Calculated properties

clean rutile SnO$_{2}$(110), ordered monolayer of the phosphonic acid C6H6F9O3P (R-PO(OH)2 → RPO3H* + H*, R = 1H,1H,2H,2H-perfluorohexyl, H* on a surface anion), areal density 3.11 nm⁻², 2-molecule supercell / rev-vdW-DF2 (remark: sensitive to the slab's thickness; a proton has passed between the heads, so the equation gives their average form) / number of gauche defects in the tails 0 per cell / average number of bonds formed with the substrate 1.5 per molecule / average O–Sn bond length (molecule–surface) 2.10 angstrom